First-principles data

crystal, space group, system, theory, result
Mg2PbHg4Se7, "R3m, no. 160", under 1 GPa pressure, HSE06, calculated band gap 0.7 eV
NiCo5Ge3, "P6_3/mcm, no. 193", -, LDA, density of electronic states g(E) within roughly 0.4 eV on either side of the Fermi level 1.082 states/eV per atom; spin polarization around the Fermi energy -10.06 %; maximum local spin moment 0.270 μ_B
PbCa3S4, Cmmm, -, PET-OMat-S (machine-learned potential), min. optical phonon freq. at Γ (imag. as negative) 64.40 cm^-1
NaCaTlSi, "F-43m, no. 216", -, rev-vdW-DF2, K_0 36 GPa
Zr3GeP, Cmcm, -, HSE06, volume 20 Å^3/atom
Ti4InSiC2, P-6m2, -, HSE06, elastic stiffness constant C33 315.0 GPa; elastic stiffness constant C44 122.2 GPa; Poisson's ratio (Voigt–Reuss–Hill average) 0.196; longitudinal sound velocity v_l (polycrystalline) 7.746 km/s; aggregate shear-wave velocity V_S 4.765 km/s; Debye temperature Θ_D from the average sound velocity 653.6 K
CsAlTe2, Immm, at 6 GPa, MACE-MPA-0 (machine-learned potential), volume 33 Å^3/atom
C4H4I2ZnN2, C2/c, -, r²SCAN+D3(BJ), K_0 17 GPa
Ti5Te4, I4/m, +1.6% biaxial strain in the (100) plane, PET-OMat-S (machine-learned potential), E(ε) − E(0) 2.761 meV atom⁻¹; avg. in-plane stress (+ = tension) 1.286 GPa
Cu4Ag2PdIn3Sn2, Pm, -, HSE12s, density of electronic states g(E) within roughly 0.4 eV on either side of the Fermi level 0.294 states/eV per atom
TeBiCl, "P3m1, no. 156", -, rev-vdW-DF2, elastic stiffness constant C33 25.25 GPa; elastic stiffness constant C44 11.41 GPa; Poisson's ratio (Voigt–Reuss–Hill average) 0.262
LaAg2Pb2, I4/mmm, -, PET-MAD-S 1.6 (machine-learned potential), ΔH_f -0.3 eV per atom